Computed values

Compound  Method  Remark  Dissociation enthalpy at 298 K [kJ/mol]
the gas-phase reaction [La(nPr)3]2 → 2 La(nPr)3  ωB97M(2)//PBE0-D3(BJ)  not checked against measurements  196.2